crystal & space group & theory & remark & formation enthalpy [eV per atom] \\
\hline
CsFe2SbP & Cmcm & AM05 & doubtful: it includes the strain energy of another functional's geometry & -0.22 \\